formula & space group & system & method & computed minimum vertical band gap [eV] & measured \\
\hline
Cs2PoAt6 & Fm-3m & (111) surface, 13.8 Å film & HISS & 2.091 & - \\
BiHgAs & P3m1, no. 156 & (112̄0) face, film 10.2 angstroms in thickness & HSE06 & 0.764 & - \\
SiC & Amm2 & - & HISS & 1.518 & SiC (3C, F-43m): smallest direct gap = 6.0 eV (298 K) \\
AgK₂Rb₃Sb₂ & R3̄m, no. 166 & - & HSE06 & 1.579 & - \\